First-principles data

We ran r²SCAN on Ca1 Pd1 Sc1 (space group P4/nmm) and found that its width of the photon-energy range with hyperbolic dispersion is 0.00 eV and its ⟨ε_2^inter⟩ (800–2500 nm) is 25.
When Ca1 In3 (space group P6₃/mmc) is calculated with r²SCAN, the width of the photon-energy range with hyperbolic dispersion is 0.00 eV and the ⟨ε_2^inter⟩ (800–2500 nm) is 65.
When Mg1 Pd2 Si2 (space group Fmmm) is calculated with r²SCAN, the width of the photon-energy range with hyperbolic dispersion is 0.00 eV and the ⟨ε_2^inter⟩ (800–2500 nm) is 31.
When Ca8 Pt2 Sn1 (space group C2/m) is calculated with r²SCAN, the width of the photon-energy range with hyperbolic dispersion is 0.00 eV and the ⟨ε_2^inter⟩ (800–2500 nm) is 29.
When Ca1 Cu2 In1 (space group Pnma) is calculated with r²SCAN, the width of the photon-energy range with hyperbolic dispersion is 0.00 eV and the ⟨ε_2^inter⟩ (800–2500 nm) is 46.
When Ag2 Ga1 S4 Zn1 (space group I4̄) is calculated with r²SCAN, the width of the photon-energy range with hyperbolic dispersion is 0.00 eV and the ⟨ε_2^inter⟩ (800–2500 nm) is 4.8.
We ran r²SCAN on Ba1 P2 Pd3 (space group C2/m) and found that its width of the photon-energy range with hyperbolic dispersion is 0.00 eV and its ⟨ε_2^inter⟩ (800–2500 nm) is 32.
We ran r²SCAN+rVV10 on Nb1 Ta1 Te4 (space group P6̄m2) and found that its width of the photon-energy range with hyperbolic dispersion is 0.05 eV and its ⟨ε_2^inter⟩ (800–2500 nm) is 6.3.
We ran r²SCAN on SrIr3Ge2 (space group P6/mmm) and found that its width of the photon-energy range with hyperbolic dispersion is 0.00 eV and its ⟨ε_2^inter⟩ (800–2500 nm) is 27.
We ran r²SCAN on Cu1 Ga2 La1 Rh1 (space group I4̄m2) and found that its width of the photon-energy range with hyperbolic dispersion is 0.00 eV and its ⟨ε_2^inter⟩ (800–2500 nm) is 40.
When BaNiSn2 (space group Cmmm) is calculated with r²SCAN, the width of the photon-energy range with hyperbolic dispersion is 0.00 eV and the ⟨ε_2^inter⟩ (800–2500 nm) is 21.
When Ca1 Ga2 Pd4 Y2 (space group C2/m) is calculated with r²SCAN, the width of the photon-energy range with hyperbolic dispersion is 0.00 eV and the ⟨ε_2^inter⟩ (800–2500 nm) is 42.